Relaxed structures from a DFT study of a C vacancy near the interface of nitrided SiO2 on the polar faces of 4H-SiC

They can include metastable forms and reference structures, such as a clean host or a free molecule. Learned potentials proposed many of the starting structures, and made any amorphous part.

A periodic cell (C165H6N26O124Si244), relaxed in HSE06:
565
Lattice="10.6704 11.089 0 -11.524 11.089 0 -0.4669 -0.38 26.8402" pbc="T T T"
C -3.525 11.792 0.568
C 7.576 11.792 0.552
C 3.299 7.295 0.707
C 0.215 7.95 0.7
C -9.481 13.153 0.733
C 1.616 13.151 0.731
C 2.873 18.382 0.706
C -0.21 19.031 0.693
C -0.955 2.944 0.818
C -4.75 6.522 0.766
C -1.383 14.028 0.825
C -5.176 17.608 0.766
C 1.226 5.065 0.888
N -2.711 8.792 0.917
N 8.389 8.785 0.903
N -5.68 9.57 0.898
N 5.419 9.568 0.888
N -0.542 10.973 0.926
N 4.593 12.47 0.944
C 0.8 16.147 0.888
N -0.965 22.06 0.918
N -1.835 5.831 1.033
N -8.634 10.251 0.966
N 2.462 10.252 0.964
N -6.506 12.47 0.956
N -4.417 14.699 1.001
N 6.684 14.706 0.988
N -7.319 15.378 1.003
N 3.781 15.377 0.996
N -2.264 16.911 1.033
Si -6.06 7.858 1.308
Si 5.038 7.857 1.302
Si 2.002 8.554 1.35
Si -1.04 9.292 1.323
Si -3.983 10.011 1.283
Si 7.119 10.007 1.265
Si -1.783 12.224 1.335
Si 9.317 12.226 1.322
Si 1.577 19.64 1.349
Si -1.463 20.375 1.311
Si 0.778 3.337 1.445
Si 2.956 5.523 1.449
Si -3.04 7.082 1.423
Si -6.946 10.762 1.39
Si 4.152 10.762 1.38
Si -9.934 11.415 1.379
Si 1.162 11.415 1.381
Si -4.83 12.994 1.377
Si 6.27 12.999 1.36
Si -7.753 13.682 1.389
Si 3.346 13.681 1.381
Si 0.35 14.42 1.448
Si 2.531 16.608 1.445
Si -3.465 18.166 1.42
Si -2.308 4.143 1.451
Si -0.147 6.256 1.491
Si -2.737 15.225 1.459
Si -5.67 15.87 1.46
Si 5.429 15.872 1.454
Si -0.576 17.337 1.488
C -6.094 7.777 3.218
C 5.005 7.777 3.212
C 2.003 8.504 3.245
C -0.959 9.243 3.233
C -3.958 10.033 3.208
C 7.148 10.031 3.186
C -1.827 12.224 3.239
C 9.273 12.227 3.222
C 6.301 12.955 3.245
C 1.577 19.587 3.243
C -1.383 20.327 3.22
C 0.76 3.341 3.31
C -2.251 4.096 3.314
C 2.893 5.573 3.316
C -0.106 6.297 3.341
C -3.109 7.062 3.296
C -6.945 10.737 3.272
C 4.158 10.738 3.262
C -9.933 11.472 3.266
C 1.164 11.469 3.268
C -4.801 12.948 3.265
C -7.8 13.687 3.281
C 3.298 13.684 3.272
C 0.331 14.42 3.314
C -2.68 15.177 3.323
C -5.656 15.921 3.322
C 5.441 15.922 3.317
C 2.467 16.655 3.311
C -0.535 17.375 3.337
C -3.533 18.147 3.292
Si 8.856 10.49 3.847
Si 0.314 1.611 3.895
Si 2.466 3.839 3.931
Si -0.536 4.57 3.937
Si -3.529 5.334 3.934
Si 4.595 6.068 3.92
Si 1.604 6.799 3.932
Si -1.398 7.544 3.923
Si -4.389 8.302 3.877
Si 6.712 8.302 3.866
Si -7.378 9.009 3.879
Si 3.722 9.01 3.871
Si 0.735 9.743 3.893
Si -2.249 10.489 3.866
Si -5.237 11.233 3.897
Si 5.875 11.237 3.867
Si -8.226 11.965 3.908
Si 2.872 11.963 3.9
Si -0.112 12.691 3.909
Si -3.104 13.442 3.91
Si 7.998 13.449 3.893
Si -6.085 14.183 3.916
Si 5.012 14.182 3.905
Si 2.038 14.92 3.926
Si -0.964 15.648 3.942
Si -3.955 16.42 3.937
Si 4.166 17.155 3.919
Si 1.175 17.878 3.922
Si -1.822 18.628 3.917
Si 0.308 20.831 3.883
C 8.861 10.485 5.749
C 0.317 1.617 5.784
C 2.46 3.849 5.814
C -0.532 4.583 5.814
C -3.53 5.33 5.812
C 4.592 6.069 5.804
C 1.603 6.812 5.825
C -1.401 7.544 5.807
C -4.395 8.286 5.783
C 6.709 8.287 5.772
C -7.378 9.008 5.784
C 3.727 9.012 5.774
C 0.739 9.74 5.792
C -2.252 10.481 5.77
C -5.239 11.23 5.795
C 5.889 11.239 5.751
C -8.223 11.971 5.8
C 2.88 11.965 5.789
C -0.107 12.687 5.805
C -3.099 13.438 5.801
C 8.008 13.451 5.78
C -6.08 14.187 5.802
C 5.017 14.186 5.791
C 2.03 14.925 5.807
C -0.961 15.652 5.821
C -3.955 16.415 5.815
C 4.161 17.155 5.803
C 1.17 17.882 5.809
C -1.823 18.626 5.801
C 0.315 20.829 5.779
Si 0.749 3.346 6.416
Si -2.248 4.094 6.407
Si 2.889 5.58 6.434
Si -0.115 6.319 6.423
Si -3.111 7.055 6.427
Si -6.096 7.787 6.425
Si 5.006 7.789 6.416
Si 2.028 8.54 6.449
Si -0.971 9.262 6.425
Si -3.961 10.001 6.417
Si 7.155 10.006 6.387
Si -6.948 10.734 6.42
Si 4.187 10.742 6.365
Si 1.184 11.449 6.426
Si -9.931 11.465 6.402
Si -1.82 12.195 6.41
Si 9.281 12.205 6.388
Si -4.807 12.951 6.427
Si 6.305 12.957 6.398
Si -7.786 13.699 6.421
Si 3.31 13.691 6.411
Si 0.325 14.416 6.428
Si -2.68 15.171 6.417
Si -5.662 15.917 6.43
Si 5.434 15.916 6.423
Si 2.457 16.653 6.422
Si -0.543 17.39 6.418
Si -3.534 18.141 6.421
Si 1.591 19.604 6.427
Si -1.39 20.349 6.41
C 4.245 10.757 8.219
C -1.388 1.112 8.265
C 0.747 3.352 8.296
C -2.253 4.104 8.277
C -5.245 4.824 8.31
C 2.887 5.59 8.316
C -0.119 6.333 8.299
C -3.113 7.049 8.319
C -6.103 7.779 8.315
C 5.001 7.784 8.304
C -9.084 8.512 8.323
C -0.973 9.264 8.318
C -3.969 9.996 8.309
C 7.169 10 8.276
C -6.954 10.733 8.316
C 1.205 11.429 8.325
C -9.93 11.461 8.28
C -1.818 12.184 8.287
C -4.811 12.954 8.314
C 6.316 12.97 8.283
C -7.784 13.707 8.299
C 3.312 13.692 8.288
C 0.326 14.407 8.314
C -2.689 15.174 8.288
C -5.671 15.916 8.317
C 2.455 16.648 8.299
C -0.551 17.39 8.294
C -3.535 18.134 8.312
C -1.386 20.349 8.302
C 2.035 8.56 8.369
Si -0.994 2.847 8.86
Si -3.95 3.606 8.924
Si 1.171 5.115 8.898
Si -1.819 5.817 8.937
Si -4.825 6.547 8.946
Si -2.687 8.774 8.947
Si 5.471 9.498 8.895
Si -11.629 10.986 8.928
Si -3.532 11.717 8.942
Si 7.581 11.725 8.913
Si -6.525 12.463 8.943
Si 4.613 12.48 8.889
Si 1.628 13.136 8.919
Si -9.483 13.177 8.888
Si -1.425 13.918 8.874
Si -4.39 14.685 8.941
Si 3.72 15.412 8.947
Si 0.744 16.169 8.897
Si -2.251 16.891 8.934
Si -5.248 17.643 8.943
Si -0.125 19.105 8.949
Si -3.09 19.861 8.927
Si 4.146 4.347 8.957
Si -7.807 7.276 8.958
Si 3.29 7.319 8.984
Si 0.305 8.048 8.972
Si -5.678 9.498 8.95
Si -8.664 10.238 8.955
Si 2.616 10.289 8.98
Si -0.522 10.973 8.956
C -1.014 2.839 10.707
C -9.484 13.165 10.746
C -1.449 13.908 10.721
C -3.962 3.599 10.815
C 1.156 5.127 10.759
C -1.84 5.799 10.838
C -4.841 6.534 10.84
C 6.255 6.559 10.838
C -2.725 8.769 10.841
C -5.705 9.484 10.849
C 5.438 9.482 10.789
C -11.632 10.99 10.831
C -3.559 11.722 10.837
C 7.568 11.726 10.807
C -6.548 12.47 10.836
C 4.58 12.47 10.777
C 1.627 13.017 10.785
C -4.397 14.693 10.834
C 0.736 16.151 10.756
C -2.26 16.886 10.833
C -3.105 19.867 10.817
C 4.127 4.372 10.865
C -7.829 7.258 10.862
C 3.22 7.395 10.892
C 0.218 8.018 10.874
C -8.683 10.228 10.864
C -0.592 10.966 10.854
C 3.703 15.394 10.853
C -0.148 19.092 10.855
Si 0.728 3.345 11.14
Si 4.104 10.716 11.234
Si 0.308 14.354 11.153
Si -1.388 1.144 11.422
Si -2.241 4.06 11.431
Si -3.131 7.037 11.44
Si 7.123 10.005 11.42
Si -1.842 12.228 11.448
Si -4.841 12.969 11.442
Si 6.275 12.961 11.408
Si -2.665 15.15 11.439
Si -3.544 18.141 11.427
Si -5.248 4.808 11.471
Si 2.816 5.603 11.505
Si -0.142 6.274 11.502
Si -6.127 7.745 11.493
Si 4.965 7.783 11.486
Si -9.119 8.49 11.482
Si -1.041 9.267 11.492
Si -4.006 10 11.459
Si -6.973 10.734 11.461
Si -9.939 11.488 11.498
Si -7.835 13.714 11.462
Si 3.268 13.652 11.453
Si -5.67 15.926 11.48
Si 2.408 16.612 11.489
Si -0.551 17.345 11.485
Si -1.406 20.364 11.464
Si 1.824 8.621 11.599
Si 1.087 11.292 11.629
C 0.717 3.329 12.862
C 0.291 14.396 12.874
C 4.042 10.689 13.207
C -1.386 1.165 13.319
C -2.216 4.036 13.348
C -3.123 7.049 13.305
C -4.014 10.008 13.344
C 7.082 10.009 13.298
C -6.979 10.715 13.35
C -1.826 12.258 13.344
C -4.862 12.979 13.31
C 6.229 12.965 13.271
C -3.541 18.153 13.29
C -5.211 4.818 13.386
C 2.803 5.512 13.438
C -6.148 7.714 13.414
C 4.943 7.734 13.409
C -9.144 8.481 13.366
C 1.905 8.462 13.448
C -1.021 9.304 13.407
C -7.854 13.71 13.368
C 3.24 13.685 13.357
C -2.635 15.14 13.355
C -5.634 15.93 13.393
C 2.382 16.58 13.425
C -0.567 17.337 13.434
C -1.427 20.4 13.371
C -0.156 6.24 13.455
C -9.947 11.507 13.483
C 1.099 11.496 13.573
Si 0.341 1.837 13.881
Si -2.719 2.341 13.902
Si 2.191 3.739 13.879
Si -0.399 4.371 13.893
Si -3.453 5.318 13.919
Si 6.679 8.272 13.95
Si -7.43 8.982 13.923
Si 3.635 8.979 13.911
Si 8.777 10.548 13.917
Si 5.771 11.238 13.855
Si -5.291 11.255 13.945
Si -0.104 12.931 13.921
Si -3.141 13.45 13.926
Si 1.767 14.814 13.881
Si -0.813 15.471 13.89
Si -3.873 16.426 13.917
Si -1.86 18.671 13.945
Si -1.449 7.571 13.971
Si -4.421 8.259 13.97
Si -2.326 10.553 13.955
Si -8.207 11.984 13.999
Si 2.865 11.96 13.967
Si -6.122 14.225 13.987
Si 4.971 14.202 13.972
Si -6.562 5.95 14.051
Si 4.535 5.97 14.054
Si 1.533 6.714 14.116
Si -10.394 9.743 14.056
Si 0.669 9.733 14.133
Si 1.126 17.817 14.077
C 0.713 3.291 15.175
C 0.284 14.406 15.187
H -4.406 8.255 15.45
H 6.707 8.284 15.429
O -3.15 5.43 15.532
O -7.626 8.941 15.544
O 3.453 8.964 15.542
O 8.509 10.714 15.549
O 7.912 13.248 15.538
O -3.575 16.554 15.528
O -2.577 10.741 15.587
N 5.817 11.468 15.61
O 3.193 12.02 15.582
O -7.903 12.07 15.622
O -3.158 13.285 15.565
O 4.54 5.686 15.695
N -1.612 7.754 15.685
N -5.247 11.511 15.686
N -6.17 14.203 15.747
N 4.925 14.171 15.734
O 4.112 16.743 15.689
N -2.026 18.87 15.658
N 0.297 20.519 15.8
N 1.611 6.78 15.889
N 0.698 9.412 15.866
N 1.191 17.887 15.855
Si 7.435 11.806 16.141
Si -3.628 11.852 16.192
H 0.695 3.259 16.262
Si -8.983 8.441 16.278
Si 2.111 8.431 16.294
Si 4.597 12.528 16.251
Si -6.489 12.567 16.285
H 0.266 14.394 16.275
Si -2.123 6.292 16.435
Si -2.545 17.419 16.424
O -0.75 5.422 16.709
Si -0.651 8.745 16.731
Si -6.521 15.593 16.731
Si 4.574 15.561 16.725
O -1.178 16.543 16.699
Si -1.054 19.871 16.683
Si 0.591 6.238 17.199
Si 0.17 17.354 17.173
O -4.995 5.158 17.712
O 7.4 11.912 17.721
O -5.402 16.266 17.703
O -3.313 17.871 17.742
O -0.41 18.781 17.712
O -2.891 6.736 17.753
O -0.002 7.653 17.753
O -8.532 8.441 17.806
O 2.575 8.418 17.819
O -3.631 11.963 17.77
O -7.604 15.032 17.843
O 3.486 14.99 17.826
O -1.745 20.8 17.81
O -1.368 9.657 17.856
O -6.636 12.616 17.901
O 4.442 12.568 17.867
Si -4.239 6.328 18.527
Si -4.649 17.433 18.521
O 1.141 5.635 18.623
O 0.72 16.757 18.601
O -5.147 7.66 18.699
O 5.952 7.661 18.709
Si 3.55 13.638 18.729
O 0.271 0.675 18.822
O -0.161 11.713 18.812
Si -7.536 13.684 18.753
O 2.063 13.051 18.931
O -9.019 13.087 18.953
Si -1.107 10.459 19.228
Si 10.005 10.491 19.203
Si 7.162 11.454 19.24
Si -8.647 8.864 19.343
O -5.077 10.33 19.307
O 6.005 10.319 19.329
Si -3.919 11.47 19.268
Si 2.451 8.838 19.357
O -9.041 10.43 19.371
O 2.057 10.404 19.386
Si -9.812 11.842 19.561
Si 1.276 11.811 19.555
Si -5.576 8.833 19.733
O 8.556 10.849 19.738
Si 5.516 8.82 19.752
O -2.538 10.852 19.787
O -3.675 5.801 19.939
O -4.079 16.887 19.922
Si 0.666 6.364 20.034
O -7.166 8.777 19.968
O 3.927 8.752 19.991
Si 0.248 17.471 20.021
O -0.969 6.195 20.128
O 1.412 7.824 20.088
O -4.135 12.811 20.137
O 6.963 12.807 20.096
O -1.386 17.291 20.12
O 0.986 18.936 20.077
O 4.166 13.824 20.202
O -6.916 13.873 20.224
O -0.399 9.818 20.577
O -0.822 20.935 20.557
Si -2.307 5.494 20.748
Si -2.72 16.589 20.747
O -2.189 3.865 20.829
O -2.605 14.961 20.851
O -4.903 8.463 21.145
O 6.194 8.445 21.161
O -10.109 11.975 21.16
O 0.971 11.962 21.152
Si -3.206 2.689 21.301
Si -3.62 13.786 21.333
O 1.177 5.659 21.406
O 0.762 16.764 21.39
Si -6.404 13.699 21.743
Si 4.683 13.681 21.723
Si -10.896 10.706 21.823
Si 0.198 10.692 21.831
O 6.095 14.465 21.849
O -4.987 14.473 21.887
O 7.633 10.387 22.14
O -2.531 6.08 22.227
O -3.478 10.4 22.164
O -6.083 12.167 22.18
O 5.016 12.156 22.172
O -2.957 17.19 22.218
O -2.493 1.821 22.47
Si -4.487 9.198 22.503
Si 6.621 9.196 22.507
O -2.901 12.915 22.496
O 3.554 14.199 22.739
O -0.573 0.09 22.767
O -9.847 9.941 22.796
O 1.258 9.938 22.799
O -1.001 11.161 22.781
O -7.538 14.213 22.754
Si 1.29 5.776 23.007
Si -2.56 11.416 23.006
Si 8.534 11.417 22.984
Si 0.865 16.866 22.995
O -5.757 9.818 23.275
O 5.357 9.822 23.283
O -3.757 8.132 23.423
O 7.353 8.141 23.438
O 1.836 4.366 23.542
Si -3.363 6.583 23.494
O 2.343 6.91 23.46
O 1.412 15.452 23.518
Si -3.786 17.678 23.493
O 1.911 18.001 23.459
Si -6.232 11.328 23.555
Si 4.87 11.329 23.554
O -4.694 5.685 23.692
O -5.12 16.785 23.688
O -0.09 6.119 23.761
O -0.518 17.195 23.751
O -7.792 11.3 23.882
O 3.31 11.298 23.883
Si 3.189 3.664 24.038
Si 2.759 14.747 24.023
Si -9.065 10.365 24.157
Si 2.038 10.363 24.16
O 8.18 11.102 24.549
O -2.91 11.101 24.571
O -6.514 7.313 24.675
O 4.586 7.317 24.686
O 4.198 4.685 24.78
Si -5.808 5.86 24.835
Si 5.295 5.865 24.838
O -2.454 6.535 24.809
Si -8.107 7.523 24.793
Si 2.991 7.523 24.797
O -5.38 11.959 24.802
O 5.718 11.973 24.796
O 3.768 15.767 24.768
O -2.876 17.612 24.807
O -8.545 9.053 24.918
O 2.556 9.052 24.922
Si -0.969 6.053 25.116
O -10.005 11.232 25.136
O 1.094 11.229 25.136
O -8.865 13.63 25.075
O 2.221 13.631 25.064
Si -1.391 17.132 25.111
O -0.034 2.175 25.233
O -0.47 13.253 25.235
O -2.801 2.361 25.361
O -3.238 13.449 25.373
O -1.113 4.475 25.492
Si -3.916 11.953 25.53
Si 7.186 11.957 25.516
O -1.536 15.555 25.492
Si 1.44 1.661 25.696
Si 1.009 12.747 25.693
Si -1.347 2.915 25.843
Si -1.779 13.997 25.848
O 2.548 6.72 26.144
O -0.296 7.146 26.148
O 2.128 17.809 26.142
O -0.715 18.223 26.142
O -4.998 5.877 26.225
O -5.415 16.963 26.226
H 0.798 4.694 26.639
H 0.37 15.769 26.639
